formula; space group; case; functional; remark; result
PbSb2O6; P-31m; (0001) surface; r²SCAN; may be polar; E_surf 1.51 J/m²
Ga13Al14Ge2As27; R3; -; r2SCANh; -; cell volume per atom 22.7 Å³ per atom